Computed values

TiCoSi in P4/nmm (under 5 GPa) was studied in DFT (LDA), where its computed bandgap energy equals 0.0 eV.
Within PBE0, B2NP in R3m (+3% biaxial strain in the (10-10) plane) is found to have a computed bandgap energy of 1.5 eV.
Within DFT-HSE06, AgPd₂Sn in P4mm is found to have a computed bandgap energy of 0.0 eV.
Ta2WN3 in P-62c (on the lattice of Ta2NbN3) was studied in DFT-r2SCAN, where its computed bandgap energy equals 0.0 eV.
Within DFT-HSE06, tetragonal perovskite strontium hafnium oxide (+3% equibiaxial strain in (001), other strain components zero) is found to have a computed bandgap energy of 5.5 eV. As measured, unstrained SrHfO3 (cubic perovskite, Pm-3m) has a band gap of 6.1 eV.
Within DFT-HSE06, MgBePb2P2As2 in P1 is found to have a computed bandgap energy of 0.6 eV.
LaNiBN in P4/nmm was studied in DFT-HSE06, where its computed bandgap energy equals 0.0 eV. In experiments on it, the band gap is 0 eV (a metal, no gap).
Within HSE06+D3, 3R-tungsten(IV) sulfide in R3m ([112̄0], [0001] shear strain component = +6.75%) is found to have a computed bandgap energy of 1.7 eV. When unstrained WS2 (3R, R3m) is measured, the optical gap is 2.07 eV.
Within PBEsol+D3(BJ), CsIF₂ in P6₃/mmc is found to have a computed bandgap energy of 2.2 eV.
Within TPSSh, Cu₃NbSeTe₃ in R3m is found to have a computed bandgap energy of 1.5 eV.
Ca4ZnO5 in I4 was studied in r2SCAN+rVV10, where its computed bandgap energy equals 3.8 eV.
Within rev-vdW-DF2, Zr₂TiS₂Se₄ in C2/m (remark: doubtful: the gap is so narrow that the bands may be crossed or inverted) is found to have a computed bandgap energy of 0.1 eV.
Within DFT-HSE06, Pb₃CdSnS₅ in R3m (-0.5% uniaxial deformation along [0001]) is found to have a computed bandgap energy of 0.8 eV.
Within DFT-HSE06, TiSi₂C₃ in P3m1 is found to have a computed bandgap energy of 2.0 eV.
Within DFT-PBEsol, Ir₂Ni in P3̄m1 (+1% uniaxial deformation along [112̄0]) is found to have a computed bandgap energy of 0.0 eV.
Within DFT-PBEsol, YN₂ in C2/c is found to have a computed bandgap energy of 0.0 eV.